First-principles data

When tetragonal Ca2Cu6P5 in #139 is calculated with r2SCAN+rVV10, the DOS near EF (about ±0.4 eV) is 0.189 states/eV per atom.

We ran TPSS on hexagonal CaIn2 in #194 and found that its DOS near EF (about ±0.4 eV) is 0.190 states/eV per atom.

When pyrite-type NiS2 in #205 is calculated with DFT (PBE), the DOS near EF (about ±0.4 eV) is 0.729 states/eV per atom.

We ran DFT (PBE) on NbWS4 in Pmma (remark: doubtful) and found that its DOS near EF (about ±0.4 eV) is 0.431 states/eV per atom.

When trigonal Ga3Al3N5P in #156 is calculated with optB88-vdW, the DOS near EF (about ±0.4 eV) is 0.047 states/eV per atom.

We ran DFT (PBEsol) on a substitutional Sb impurity at the Te site (Sb_Te) (next to 3 Cd and 3 Mg) in rhombohedral CdMg4SeTe4 in #166 (1 in 12) and found that its DOS near EF (about ±0.4 eV) is 0.191 states/eV per atom.

We ran DFT-LDA on monoclinic WHfS2Se2 in #6 and found that its DOS near EF (about ±0.4 eV) is 0.544 states/eV per atom.

When a substitutional Ga impurity at the Si site (Ga_Si) (site 2 of 4) in monoclinic TiPt3Si4 in #6 (1 in 16) is calculated with WC, the DOS near EF (about ±0.4 eV) is 0.490 states/eV per atom.

We ran DFT (PBEsol) on a substitutional Mn impurity at the Ti site (Mn_Ti) in rock salt TiC (1 in 16) and found that its DOS near EF (about ±0.4 eV) is 0.190 states/eV per atom, its spin polarization around the Fermi energy is 5.72 %, its total magnetic moment per cell is 2.429 μ_B and its highest spin magnetic moment among all atomic sites is 1.960 μ_B.

When a neutral Ti-on-In antisite in Ti3InN4 in Pm-3m (32-atom cell) is calculated with DFT (PBEsol), the DOS near EF (about ±0.4 eV) is 0.389 states/eV per atom.

We ran r2SCAN+rVV10 on a neutral Se vacancy in TaMoS2Se2 in P-6m2 (24-atom cell) and found that its DOS near EF (about ±0.4 eV) is 0.410 states/eV per atom.

When trigonal WMo3N4 in #164 is calculated with DFT-LDA, the DOS near EF (about ±0.4 eV) is 0.383 states/eV per atom.